Simulation summary

| formula | space group | case | functional | remark | energy of substitution [eV] |
|---|---|---|---|---|---|
| ordered Si₁.₅Ge₀.₅C | I4̄m2 | C-site P (PC), 1 in 10 | DFT (PBEsol) | - | 0.45 |
| Ga6P5As | P3m1 | Se substituting for P (site 1 of 5), 1 in 15 | PBEsol+D3(BJ) | doubtful: it includes the strain energy of another functional's geometry | 0.76 |